Calculated properties

r2SCAN+rVV10 gives the reaction H2O → OH* + H* (dissociative adsorption) on uncovered Co(0001) surface (A = 0.84 nm² per surface cell) (remark: this method missed its lab check on barriers) an activation barrier relative to the adsorbed state of 0.74 eV, an apparent activation energy (TS relative to the separated reactants) of 0.20 eV and a reverse activation energy of 1.65 eV.

DFT (r2SCAN) gives a Ga atom (bonded to 4 O; to 5 O without the defect; 2.43 Å from the defect) at an O vacancy (charge +2; the missing O was bonded to 2 Ga and 1 Zn; nearest metals Zn at 2.1 Å, Ga at 2.4 Å, Zn at 2.9 Å, Ga at 2.9 Å and In at 3.1 Å) in amorphous-phase InGaZnO4 (remark: such values missed their lab check; a learned potential made the glass) a gallium-71 quadrupolar coupling C_Q of -17.4 MHz and a quadrupolar asymmetry of 0.17.

HSE06-D3(BJ)//r2SCAN+rVV10 with a ωB97M-V cluster correction gives the reaction O-AlMeCl* + H2O → O-AlMe(OH)* + HCl (co-reactant's ligand exchange; following O-H* + AlMe2Cl → O-AlMeCl* + CH4; the grafted Al is bonded to one O and one OH of the surface) on α-cristobalite SiO2(101) slab with 4.9 single Si–OH groups per square nanometer of surface (in-plane supercell area of 1.63 nm²) (remark: r2SCAN+rVV10 missed its lab check on barriers; a higher saddle may lie on the way) an energy barrier relative to the adsorbed reactants of 1.36 eV, a ΔE‡ relative to separated reactants of 0.26 eV and a reverse energy barrier, maximum climb from a local minimum to a saddle point of 0.39 eV.

DD-PBE0 on HSE06 geometries predicts that a niobium-for-zirconium substitution (NbZr) in monoclinic ZrO2 (#14) (charge -1, spin 1, about C1 symmetry, nucleus: Nb with 7 O at 2.11 to 2.28 Å, part of the defect and with the most spin) (remark: transition-metal guests' couplings missed their lab check; the orbital term is left out, and may be large) has a dipolar ⁹³Nb hyperfine coupling T (A∥ = A_iso + 2T) of 25.1 MHz.

DFT (r2SCAN) gives an O atom (bonded to 2 In and 2 Zn; 3.87 Å from the defect) at interstitial H (charge -1; as a hydroxyl; nearest metals Zn at 2.5 Å, Zn at 2.6 Å, Ga at 2.6 Å, Zn at 2.7 Å and Zn at 3.0 Å) in amorphous phase of In-Ga-Zn-O with 5:1:6 cation stoichiometry (remark: not checked against measurements; a learned potential made the glass; it may ionize in a larger cell; metals trap two of the electrons, and in HSE06 such forms are almost never as stable as charge +1; includes a lasting rearrangement of the glass; without the cell's charged background, about 0.2 eV higher per unit of positive charge; with the core hole its sign may differ) an O 1s binding energy shift in the initial-state approximation, relative to the O mean in the pristine film of -0.06 eV and an initial-state O 1s core-level binding energy shift relative to the same atom in the defect-free structure of -0.05 eV.

hybrid DFT (HSE06) predicts that a complex of a missing zinc atom and a phosphorus-for-tellurium substitution (VZn–PTe) in cubic ZnTe (global-minimum configuration found for each charge state) (remark: the pair may not be bound; not checked against measurements) has a diagonal component of the isotropic elastic dipole tensor, P_11 = P_22 = P_33 (charge state -2, E_F at VBM, positive for lattice expansion) of -7.4 eV.

PBEsol on rescaled r2SCAN geometries predicts that a freestanding (001) thin film (t = 0.55 nm) of HfSi2 (#63) (3-atomic-layer-thick film) (remark: not checked against measurements) has an excess energy with respect to bulk at 0 K of 0.686 eV per atom and an excess energy normalized by the nominal surface area at 0 K of 1.88 J/m^2.

HSE06 ΔSCF on r2SCAN+rVV10 geometries predicts that a C atom (bonded to 3 H and C; C-C 1.53 Å; one of 3 alike) of intact adsorbed SiH3(NiPr2) on bare AlN(10-10) (coverage 1.08 per nm²) (remark: its lab check passed, but had no case like this; at best metastable, as a reacted form is lower) has an E_B(C 1s) (adsorbate-free surface E_vac = 0, calibrated to one experimental line) of 290.69 eV.

rev-vdW-DF2 gives Ta(NtBu)(NEt2)3 adsorbed on bare Ti(0001) (coverage 0.64 per nm², intact) (remark: the same calculation in r2SCAN+rVV10 missed its lab check; at best metastable, as a reacted form is lower in r2SCAN+rVV10) an electronic adsorption energy ΔE_ads, exothermic negative of -2.73 eV.

r2SCAN on HSE06 geometries predicts that a complex of a nitrogen-for-oxygen substitution and a fluorine-for-oxygen substitution (NO–FO) in zircon-type ZrSiO4 (charge -1, spin 1/2, about Cs symmetry, nucleus: O with 1 Si at 1.62 Å and 2 Zr at 2.14 to 2.27 Å, 2.27 Å from the atom with the most spin) (remark: this charge is never the stable one; in a test radical the isotropic part was over 25% off the all-electron value) has a ¹⁷O isotropic hyperfine coupling constant of 0.83 MHz and an electron–nuclear dipolar coupling constant T for ¹⁷O (A∥ = A_iso + 2T) of -0.39 MHz.

HSE06 on r2SCAN geometries predicts that an O atom (bonded to 2 Ga and 2 Zn; 3.65 Å from the defect) at interstitial H (charge -1; as H on metal; nearest metals Ga at 1.6 Å, Ga at 2.7 Å, Zn at 2.8 Å, Zn at 3.0 Å and Ga at 3.0 Å) in amorphous Ga-Zn oxide (Ga:Zn = 2:1) (remark: such values missed their lab check; a learned potential made the glass; usually not the lowest form at this charge; includes a lasting rearrangement of the glass; the sign means little, as η is near 1) has a ¹⁷O NMR quadrupolar coupling parameter C_Q of 3.54 MHz.

ωB97M-V//ωB97X-D3(BJ) predicts that the bimolecular gas-phase exchange ZrH3Cl + SiH4 → ZrH4 + SiH3Cl (remark: not checked against measurements) has a 298 K reaction enthalpy of 134.9 kJ/mol, a ΔG of reaction at 100 °C and 1 bar of 135.4 kJ/mol, a ΔG of reaction at 200 °C and 1 bar of 135.5 kJ/mol, a ΔG of reaction at 300 °C and 1 bar of 135.6 kJ/mol and a ΔG of reaction at 400 °C and 1 bar of 135.7 kJ/mol.

r2SCAN+rVV10 gives a single W adatom on a single pseudomorphic layer of Ru on Ir(111) (remark: the program warned about an electronic state; the added element's arrangement is assumed) a nearest-neighbor Ru distance at the saddle point of the minimum-barrier hop of 2.25 Å, a height above the topmost atom of the clean surface at the saddle point of the lowest-barrier hop of 1.68 Å, a Bader charge at the saddle point of the lowest-barrier hop of 0.50 e and an unsigned Hirshfeld spin moment of the adatom in the transition state for the easiest hop of 0.00 Bohr magnetons.

DFT (r2SCAN) predicts that an extra Be atom in amorphous W2C (relaxed from the largest voids, mean over sites) (remark: a learned potential made the glass) has a magnetic moment of Be at the saddle point of the jump with the lowest migration barrier of 0 Bohr magnetons and a d_min(Be–X), X = any atom, at the lowest-energy-barrier saddle point of 1.88 Å.

PBEsol on rescaled r2SCAN geometries gives a free-standing 1.19 nm diameter [110] nanowire of Al2Sc (Fd-3m) (33 atoms per repeat, as Al22Sc11, 300 K, current along the wire) (remark: not checked against measurements) a ballistic conductance at -0.2 eV relative to the Fermi level of 4.63 G₀, a ballistic conductance at -0.1 eV relative to the Fermi level of 5.20 G₀, a ballistic conductance at +0.1 eV relative to the Fermi level of 3.97 G₀ and a ballistic conductance at +0.2 eV relative to the Fermi level of 3.25 G₀.

harmonic transition-state theory on RPBE//rev-vdW-DF2 gives the reaction Co(Me-amd)2* → Co(CH3NC(CH3)NCH2)(Me-amd)* + H* on Co/Si-terminated CoSi(100) precovered with 2.6 N(CH3)2 per nm² (1.56 nm² cell, Me-amd: N,N'-dimethylacetamidinate) (remark: may be too fast, as any rise to the separated fragments isn't counted; the reactant is unbound in this method, so this means little) a log10(k_f/s⁻¹) at 200 °C of -2.5, a log10(k_f/s⁻¹) at 300 °C of 0.3 and a log10(k_f/s⁻¹) at 400 °C of 2.3.